Computed values

According to HSE06, lithium replacing gallium in ordered Ga$_{0.5}$Al$_{0.5}$Sb (P-4m2) (ordered alloy) has a distance between Li and its nearest neighbor Sb in the -1 charge state of 2.60 Å and a Li dopant offset from the lattice site at q = -1 of 0.02 Å.